Simulation summary

Within DFT (LDA), Ca₂AuO₂Cl [No. 166] is found to have an electron effective mass m* of 0.49 m₀.